Simulation summary

r2SCAN+rVV10 gives Ag1 F1 Hg4 O4 (space group P1̄, No. 2) an average volume per atom of 15.6 Å³/atom. PBEsol predicts that Cl7 Cs1 Na2 Pb2 (space group I4/mmm, No. 139) has an average volume per atom of 30.3 Å³/atom.